C$_{11}$H$_{19}$ClNNbOSi (P$\bar{1}$); HSE; computed band gap: 4.1 eV
Ru2ZrGa (P4/mmm); r²SCAN; formation energy: -0.6 eV/atom